Simulation summary

SrO2 in C2/c, +0.75% shear strain between [010] and [001] | GLLB-SC (remark: doubtful: the differences between the cells may be largely numerical noise or rounding) | harmonic average of the effective mass of holes over crystal directions: 2.200 m0
Ga5Al2Sb7 in I-4m2, +2.4% uniaxial strain along [001] | r2SCAN | harmonic average of the effective mass of holes over crystal directions: 0.092 m0 | strain energy: 3.265 meV/atom | applied uniaxial stress (σ > 0 for tension): 1.564 GPa
C18H16N2S4 in P-1 | HSE06+D3 (remark: doubtful) | harmonic average of the effective mass of holes over crystal directions: 5.125 m0
Na2InBiI6 in R3, no. 146 | PBEsol | harmonic average of the effective mass of holes over crystal directions: 0.362 m0
orthorhombic bismuth triselenide in Pnma, no. 62, -0.75% biaxial strain in the (001) plane | PBEsol (remark: doubtful) | harmonic average of the effective mass of holes over crystal directions: 0.308 m0 [lab value: unstrained Bi2Se3 (R-3m): hole mass = 0.25 m_e (cyclotron mass, B perpendicular to c)]
HgZn5STe3Se2 in Pm | GLLB-SC | harmonic average of the effective mass of holes over crystal directions: 0.220 m0
Al6Se5S in P3m1, no. 156, at 0.5 GPa | r2SCAN+D3(BJ) | harmonic average of the effective mass of holes over crystal directions: 0.492 m0
Mg4SSe3 in Amm2, no. 38, +2.4% biaxial strain in the (001) plane | r2SCAN | harmonic average of the effective mass of holes over crystal directions: 0.655 m0 | strain energy: 4.083 meV/atom | average in-plane normal stress (+ tensile, − compressive): 1.056 GPa
Pb3ZrTi2O9 in Pm, no. 6, +2.4% uniaxial strain along [001], other dimensions held | mBJ | harmonic average of the effective mass of holes over crystal directions: 0.674 m0
LiHfIrGe in F-43m | r2SCAN | harmonic average of the effective mass of holes over crystal directions: 0.620 m0 | Hill shear modulus: 76.04 GPa | E_Hill: 198.0 GPa | c11: 225.9 GPa | c12: 137.0 GPa
Co4P4Se3S in R3, on the lattice of Rh4P4Se3S | r2SCAN | harmonic average of the effective mass of holes over crystal directions: 0.466 m0
CaOF in C2/m, no. 12 | r2SCAN+rVV10 (remark: doubtful) | harmonic average of the effective mass of holes over crystal directions: 7.682 m0
AgVF6 in R-3, no. 148 | PBEsol (remark: doubtful) | harmonic average of the effective mass of holes over crystal directions: 1.711 m0
BaSiP2O8 in C2/m, no. 12 | PBEsol (remark: doubtful) | harmonic average of the effective mass of holes over crystal directions: 2.094 m0
AlSiGe2C3N in Pm, no. 6 | TASK | harmonic average of the effective mass of holes over crystal directions: 0.534 m0
Ca2Al3GaSe8 in Pm, no. 6 | N12 | harmonic average of the effective mass of holes over crystal directions: 0.618 m0
CaBeNH in P3m1, no. 156 | TASK | harmonic average of the effective mass of holes over crystal directions: 0.544 m0
Sr2BiTaO6 in Amm2, no. 38, on the lattice of Ba2BiTaO6 | PBEsol (remark: doubtful) | harmonic average of the effective mass of holes over crystal directions: 0.624 m0
Bi3SbV4O16 in P2, no. 3 | PBEsol (remark: doubtful: two programs disagree under PBEsol) | harmonic average of the effective mass of holes over crystal directions: 1.590 m0
Sr2Sc2O5 in P4/mmm, no. 123, -3% uniaxial strain along [100], other dimensions held | PBEsol (remark: doubtful) | harmonic average of the effective mass of holes over crystal directions: 1.115 m0
CuC2N3 (copper(I) dicyanamide) in Cmcm, no. 63 | PBEsol+D3(BJ) (remark: doubtful) | harmonic average of the effective mass of holes over crystal directions: 0.943 m0
SrCu2GeSe4 in I-42m, no. 121 | r2SCAN | harmonic average of the effective mass of holes over crystal directions: 0.633 m0
Cs2AgBr7 in I4/mmm, no. 139 | LAK (remark: doubtful) | harmonic average of the effective mass of holes over crystal directions: 0.460 m0
tetragonal silicon disulfide in I-42d, no. 122 | LDA | harmonic average of the effective mass of holes over crystal directions: 1.121 m0
Cu2TiSe2Te in Imm2, no. 44, +3% biaxial strain in the (001) plane | r2SCAN | harmonic average of the effective mass of holes over crystal directions: 0.545 m0 | strain energy: 7.494 meV/atom | average in-plane normal stress (+ tensile, − compressive): 1.771 GPa
pyrochlore Bi2Sn2O7 in Fd-3m, -1% biaxial strain in the (110) plane | HLE16 (remark: doubtful) | harmonic average of the effective mass of holes over crystal directions: 4.323 m0
AgGaS2 (AGS) in R3m, no. 160 | PBEsol | harmonic average of the effective mass of holes over crystal directions: 0.592 m0 | median energy of optical excitations: 4.449 eV
defect chalcopyrite HgGa2Se4 in I-4, +3% uniaxial strain along [001] | LDA | harmonic average of the effective mass of holes over crystal directions: 0.217 m0
Ag2MgSiO4 in I-4, no. 82, at 4 GPa | TASK (remark: doubtful) | harmonic average of the effective mass of holes over crystal directions: 2.451 m0
NaAlTe2 in P-3m1, no. 164 | PBEsol+D3(BJ) | harmonic average of the effective mass of holes over crystal directions: 0.354 m0 | Hill shear modulus: 26.49 GPa | E_Hill: 66.02 GPa | c11: 92.61 GPa | c12: 32.43 GPa
KRb3Li4Te4 in P-1 | r2SCAN (remark: doubtful) | harmonic average of the effective mass of holes over crystal directions: 0.857 m0
Be3HgTe4 in P-43m, no. 215 | SCAN | harmonic average of the effective mass of holes over crystal directions: 0.247 m0